At the r2SCAN+rVV10//rev-vdW-DF2 level, SiH3CH2CHCH2 adsorbed on Si-terminated PtSi(011) (axes b < a < c) (remark: the same calculation in rev-vdW-DF2 missed its lab check on binding energies) shows a Gibbs free energy change on adsorption (harmonic) at 200 °C and 10 Pa of -0.62 eV, a Gibbs free energy change on adsorption (harmonic) at 300 °C and 10 Pa of -0.33 eV and a Gibbs free energy change on adsorption (harmonic) at 400 °C and 10 Pa of -0.05 eV.
According to transition-state theory on optB88-vdW//r2SCAN+rVV10, the reaction O-H* + Hf(NMe2)4 → O-Hf(NMe2)3* + HNMe2 (Hf(NMe2)4 = tetrakis(dimethylamido)hafnium) at a full inhibitor layer of dichlorodimethylsilane (bound by SiMe2Cl2 + H* → SiC2H6Cl* + HCl; 2.8 per nm²), less one molecule per cell, on amorphous SiO2 surface with an OH density of 4.1 nm⁻² (cell footprint 1.45 nm², gas pressure set to 10 Pa) (remark: not checked against measurements; from a constrained structure, not a true saddle; one patch of a glass that a learned potential made; the slab has a lower form; with estimated vibrations) has a base-10 logarithm of the per-site net rate in s⁻¹ at 150 °C, assuming no competing reactions of 4.1, a base-10 logarithm of the per-site net rate in s⁻¹ at 250 °C, assuming no competing reactions of 3.3 and a base-10 logarithm of the per-site net rate in s⁻¹ at 350 °C, assuming no competing reactions of 2.0.
At the GGA-PBEsol level, wurtzite-structure ZnO with 41.7% of its cation sites occupied by Cd (fully relaxed, one Zn28Cd20O48 SQS, lowest unconstrained polarization switching pathway found for 48 f.u.) (remark: not checked against measurements) shows a ferroelectric switching barrier of 47.7 meV per formula unit.
At the optB88-vdW//rev-vdW-DF2 level, NH3 adsorbed on Ru(10-15) precovered with 8.9 O per nm² (1.35 nm² cell) (remark: the same calculation in rev-vdW-DF2 missed its lab check on clean surfaces; the layer rearranges into a higher form than its reference, and a lower one may exist; the search may have missed a lower arrangement of the layer) shows an adsorption energy E_ads (negative = bound) of -1.64 eV and a coverage-induced change in adsorption energy from the clean surface (positive if weaker) of -0.31 eV.
At the r²SCAN level, N at the O position (NO) in monoclinic IGZO (P2/m, no. 10) (Cs-symmetry configuration with q = 0, row-wise Ga–Zn order) shows an average N–Ga bond length over 2 bonds to the defect N of 1.916 Å and a total magnetic moment (spin contribution) of 1 μ_B.
According to TASK on r2SCAN geometries, Si3Ge (P-4m2) with C on 2.08% of the Si sites (7.5×10²⁰ cm⁻³) (ordered alloy, periodic array of neutral dopants, site beside 4 Si, at the undoped r2SCAN lattice, site symmetry -42m, no spin-orbit coupling) (remark: not checked against measurements; another form is close in energy, and other methods may prefer it) has a dopant-induced VB edge shift (host-core reference) of -0.010 eV, an unfolded spectral weight of the valence band maximum of 96 %, a C-projected weight of the valence-band edge of 1.6 %, a host-core-aligned shift of the conduction band minimum (CBM) with doping of -0.024 eV, a retained spectral weight at the conduction band minimum (CBM) of 97 % and an atom-projected weight of C at the conduction band edge EC of 0.0 %.
According to rev-vdW-DF2, CH3C on Al/Ni-terminated NiAl(110) has a shortest adsorbate-to-substrate C–Ni bond distance of 1.95 Å, a shortest adsorbate-to-substrate C–Al bond distance of 2.14 Å, a C–C bond length in the adsorbate of 1.54 Å and a d(C–H) in the adsorbate of 1.10 Å.
At the r²SCAN level, a free-standing 1.06 nm thick (110) film of cubic IrAl (Pm-3m, no. 221) (5-atomic-layer slab, ordered Cl adsorption on the top side at a coverage of 7.9 × 10¹⁴ atoms/cm²) shows a relaxed interlayer spacing d_1,2 (layers numbered from the top) of 2.167 Å, a relaxed interlayer spacing d_2,3 (layers numbered from the top) of 2.100 Å and a relaxed interlayer spacing d_3,4 (layers numbered from the top) of 2.113 Å.
According to DD-r2SCAN, B on Si's site next to interstitial Cr in diamond cubic Si (Fd-3m) (in its lowest form at each charge) has a (0/+1) CTL above the VBM of 0.07 eV, a pressure coefficient of the (+1/0) charge transition level with respect to the valence band edge of -2 meV/GPa and a shift per unit pressure of the (+1/0) trap depth measured from the conduction band edge, EC − ET of -15 meV/GPa.
At the PBEsol ΔSCF on r2SCAN+rVV10 geometries level, a surface Co atom (bonded to 7 Si, and to Si of the adsorbate; 0.4 Å below the adsorbate-free surface's top heavy atom) beside reacted SiHCl3 (split into Cl2Si (on Co and Si), H (on Si) and Cl (on Co and Si)) on clean CoSi2(111) with the surface stacking sequence Si/Co/Si (adsorption density 0.91 nm⁻²) (remark: its lab check passed, but had no case like this; its calibration, in a metal, may not carry over; other products may be lower) shows a Co 2p3/2 binding energy (referenced to the Fermi level, calibrated to one measured line) of 778.92 eV.
According to transition-state theory on ωB97M-V//r2SCAN+rVV10, the reaction O-H* + RuCpEt(CO)2 → O-Ru(C5H5)(CO)2* + C2H6 (RuCpEt(CO)2 = dicarbonyl(cyclopentadienyl)(ethyl)ruthenium) on hydroxylated m-ZrO2(-111) with 4.5 bridging OH/nm² (cell footprint 1.33 nm², gas pressure set to 10 Pa) (remark: r2SCAN+rVV10 missed its lab check on sticking probabilities; the saddle may be that of another motion; with estimated vibrations) has a log k (base 10, k in s⁻¹) for the surface reaction from the adsorbed state at 250 °C of -2.8.
According to GGA-PBEsol, anatase TiO2 co-doped with 1 Be and 2 Ta on Ti sites per 8 formula units (stress-free P1 structure, lowest-energy arrangement identified) (remark: not checked against measurements) has a lowest zone-center optical phonon frequency of the 24-atom cell without LO-TO splitting of 54 cm-1 and an ω_max(Γ) (optical modes, 24-atom cell, no LO-TO splitting) of 918 cm-1.
According to ωB97M-V//ωB97X-D3(BJ), gaseous HfCl(NMe2)2⁺ (cation of: chlorobis(dimethylamido)hafnium) has a ground state multiplicity M of 1.
At the HSE06 on r2SCAN+rVV10 geometries level, a nonpolar o-phase (Pbcn) HfO2 (111) film with 3 layers of metal ions and vacuum on both sides (indices based on a 4.9 × 5.7 × 5.2 Å unit cell, bare surfaces) (remark: not checked against measurements; it may have no barrier to the lower form; only metastable) shows an E_surf (mean of both faces) of 1.34 J/m2, a total energy relative to the bulk m-phase (P21/c) of 736.9 meV per cation and an absolute electrostatic potential energy difference between the vacuum regions on either side of the slab of 0.00 eV.
According to rev-vdW-DF2//r2SCAN+rVV10, gaseous InF(CH3)2 (remark: only r2SCAN+rVV10 has a lab check's verdict) has an energy of dimerization per dimer, negative for a bound dimer of -1.79 eV.
According to HSE06-D3(BJ)//r2SCAN+rVV10, tricarbonyl(trimethylenemethane)ruthenium adsorbed on a full inhibitor layer of dichlorodimethylsilane (bound by SiMe2Cl2 + H* → SiC2H6Cl* + HCl; 2.6 per nm²) on amorphous Si3N4 with 4.3×10¹⁴ cm⁻² NH2 and 4.3×10¹⁴ cm⁻² NH (slab cell with a surface area of 1.16 nm²) (remark: not checked against measurements; one patch of a glass that a learned potential made; the slab has a lower form) has an adsorption energy for molecular (undissociated) adsorption, negative if favorable of -0.58 eV.
At the RPBE on rescaled r2SCAN geometries level, a free-standing 1.32 nm diameter [100] nanowire of cubic tantalum (Im-3m, no. 229) (periodic cell containing 25 atoms) (remark: functionals differ widely on its moments) shows a highest atom-resolved magnetic moment of 0.05 μ_B, an algebraically smallest magnetic moment on any atom (largest moment defined as positive) of 0.00 μ_B and a sum of local magnetic moments per 25-atom cell of 0.45 μ_B.
According to DFT-LDA, a rutile TiO2/SnO2 (100) superlattice (2 cation layers alternating with 2, unstressed Pc phase, parent rutile axes) (remark: not checked against measurements; undoped rutile TiO2 comes out much too soft) has a site-averaged Ti polar displacement δa of 0.000 Å, an average polar shift of Ti in the b direction of 0.008 Å and an average c-axis polar displacement of titanium atoms of 0.132 Å.
At the r2SCAN+rVV10 level, a single Pt adatom on Pt(111) with the in-plane lattice compressed by 1.5% in both directions (remark: the program warned about an electronic state) shows an adatom–Pt bond length (shortest) at the lowest-barrier diffusion transition state of 2.50 Å, a perpendicular height at the transition state for the most favourable hop, referenced to the clean surface's highest atom of 1.92 Å, a Bader charge at the transition state of the lowest-barrier hop of -0.02 e and an adatom spin moment magnitude (Hirshfeld) at the lowest-barrier hopping saddle point of 0.00 μ_B.
According to r2SCAN ΔSCF, an O atom (neighbours Ga at 1.83 Å (which has 4 O), Ga at 1.92 Å (5 O), Ga at 1.98 Å (5 O)) in amorphous InGaZnO_x (In/Ga/Zn molar ratio 1/4/1) (non-defective cell, melt-quench realization 1) (remark: not checked against measurements; a learned potential made the glass) has an O 1s core-level binding energy shift relative to the O average in the defect-free film of -0.27 eV.
At the ωB97M-V//ωB97X-D3(BJ) level, the gas-phase dissociation GeFCl2 → GeFCl + Cl (remark: not checked against measurements) shows a BDE(0 K) of 1.74 eV.
According to PBEsol on r2SCAN+rVV10 geometries, a freestanding (110)-oriented Hf0.5Zr0.5O2 thin film 8 cation layers thick, cut from the ferroelectric orthorhombic Pca2_1 phase (polar along c, Hf and Zr ordered in alternate layers, after adsorption of 3 HF on each face of the 37 Å² cell) (remark: not checked against measurements; sensitive to the arrangement of H) has an absolute electrostatic potential energy difference between the vacuum regions on either side of the slab of 0.01 eV.
At the PBE0-D3(BJ)//ωB97X-D3(BJ) level, the gas-phase ion-pair formation e⁻ + La(OMe)2 → La(OMe)⁺ + OCH3⁻ + e⁻ (remark: not checked against measurements) shows a thermodynamic threshold energy at 0 K of 8.40 eV.
At the optB88-vdW//rev-vdW-DF2 level, SiH2I2 adsorbed on the Si-terminated (112) surface of tetragonal MoSi2 precovered with Si at 16.9 nm⁻² (lateral cell area: 1.24 nm²) (remark: the same calculation in rev-vdW-DF2 missed its lab check on clean surfaces; the surface itself rearranges; the layer rearranges into a lower form than its reference; the layer has a lower arrangement that the search missed) shows an adsorption energy E_ads (negative = bound) of -0.79 eV and a coverage-induced change in adsorption energy from the clean surface (positive if weaker) of -0.08 eV.